We ran r2SCAN on Sr3O2(PO4) in Cmc21 and found that its elastic tensor component C11 is 113 GPa, its elastic tensor component C12 is 33.1 GPa, its elastic tensor component C13 is 52.1 GPa, its elastic tensor component C22 is 74.9 GPa, its elastic tensor component C23 is 49.5 GPa and its elastic tensor component C33 is 106 GPa.